Computed values

MgBa$_{2}$ (No. 139) by DFT-PBEsol -> atomic volume 46.4 Å^3/atom
LaRhGe3 (I4mm) by hybrid DFT (HSE06) -> lowest zone-center optical phonon frequency (negative if imaginary) 103.6 1/cm
MoVC (P21/m) by hybrid DFT (HSE06) -> atomic volume 11.4 Å^3/atom
ZnHg$_{2}$Cd$_{2}$S$_{5}$ (No. 160) by DFT-PBEsol -> bulk modulus B$_{0}$ 63 GPa
Zr$_{2}$N$_{2}$Se (No. 194), at 12 GPa by HISS -> lowest zone-center optical phonon frequency (negative if imaginary) 88.01 1/cm
Zn$_{4}$HgS$_{4}$Se (No. 44) by optPBE-vdW -> directionally averaged hole effective mass (harmonic mean) 0.289 mₑ
HfTi3Rh4As4 (P-43m) by SOGGA11 (remark: doubtful) -> static dielectric constant ε$_{0}$ 26.0
Cd2HgSeTe2 (Cm), +1.12% shear strain between [001] and [010] by DFT (r2SCAN) -> calculated minimum vertical band gap 0.448 eV
Ga$_{2}$Cr$_{5}$Hf (No. 115) by HSE12s -> calculated VBM–CBM gap 0.00 eV
β-dialuminium titanium pentaoxide (No. 63) by HISS -> calculated minimum vertical band gap 5.804 eV
Al$_{5}$N$_{2}$P$_{2}$Sb (No. 160) by r2SCAN+SOC -> enthalpy of formation -0.51 eV per atom
SnZnNa$_{2}$SeTe$_{3}$ (No. 8) by DFT (r2SCAN) -> lowest zone-center optical phonon frequency (negative if imaginary) 38.91 1/cm
Sc$_{2}$MnS$_{2}$Se$_{2}$ (No. 1) by SevenNet-l3i5 (machine-learned potential) -> G$_{Hill}$ 10.40 GPa, E$_{Hill}$ 27.38 GPa, ν$_{VRH}$ 0.316, longitudinal sound speed in the polycrystalline material 3.519 km/s, transverse elastic wave velocity in the polycrystal 1.825 km/s, Debye temperature (elastic) 200.6 K
Hf3SnO8 (P-43m), on the lattice of Hf3GeO8 by r2SCAN+SOC -> calculated VBM–CBM gap 4.82 eV
Mo$_{3}$Nb$_{2}$Zr (No. 123) by OFR2 -> electronic DOS in a window of about ±0.2 eV centered on the Fermi energy 1.052 states/eV per atom
PtRhZr (No. 194) by HSE12s -> bulk modulus B$_{0}$ 216 GPa
Sn$_{3}$CuSr (No. 107) by OFR2 -> atomic volume 25.2 Å^3/atom
MoSi2-type PdTi$_{2}$ (No. 139) by DFT (LDA) -> enthalpy of formation -0.47 eV per atom
BeZn4SeTe4 (Imm2), +0.5% biaxial strain in the (100) plane by DFT (r2SCAN) -> a-axis length 4.183 Å, length of lattice vector b 4.217 Å, lattice parameter c 29.85 Å, density ρ 5.423 g/cm3, mean nearest-neighbour distance 2.550 Å, shortest Zn–neighbor distance in the first coordination shell 2.499 Å
Cs2HSeI (P21/m) by DFT-PBEsol -> bulk modulus B$_{0}$ 9 GPa
Sc$_{3}$SeP$_{2}$ (No. 71) by DFT (r2SCAN) -> enthalpy of formation -1.83 eV per atom
HgAg$_{2}$GeSSe$_{3}$ (No. 8) by DFT (LDA) (remark: doubtful: it includes the strain energy of another functional's geometry) -> enthalpy of formation -0.17 eV per atom
Bi$_{2}$GaAu$_{3}$ (No. 139), on the lattice of Au3SnBi2 by DFT-PBEsol (remark: doubtful) -> electronic DOS in a window of about ±0.2 eV centered on the Fermi energy 0.440 states/eV per atom
AlB2PAs2 (Imm2), -1% uniaxial strain along [010] by DFT-PBEsol -> atomic volume 15.6 Å^3/atom
BiIrBa$_{2}$O$_{6}$ (No. 2) by SevenNet-l3i5 (machine-learned potential) -> atomic volume 15.8 Å^3/atom
Zn$_{2}$ZrHf (No. 123) by DFT (r2SCAN) -> atomic volume 18.0 Å^3/atom
Ga$_{2}$MnCr$_{3}$ (No. 99) by DFT-PBEsol -> elastic modulus C$_{33}$ 296.0 GPa, elastic modulus C$_{44}$ 120.6 GPa, ν$_{VRH}$ 0.277, longitudinal sound speed in the polycrystalline material 6.706 km/s, transverse elastic wave velocity in the polycrystal 3.723 km/s, Debye temperature (elastic) 541.2 K
BaLuTe2 (R-3m) by DFT-PBEsol -> Debye temperature (elastic) 197.9 K
HZnOF (Pnma), +3% shear strain between [100] and [010] by DFT (LDA) -> strain energy E$_{s}$ 0.862 meV per atom, shearing stress 1.026 GPa
Ir2In2B (Immm) by OFR2 -> calculated VBM–CBM gap 0.00 eV
PtCa$_{2}$H$_{4}$ (No. 139) by DFT-PBEsol (remark: doubtful: the gap is so narrow that the bands may be inverted) -> directionally averaged hole effective mass (harmonic mean) 0.349 mₑ
ZnPt$_{2}$Ba$_{2}$ (No. 71) by DFT (LDA) -> electronic DOS in a window of about ±0.2 eV centered on the Fermi energy 0.599 states/eV per atom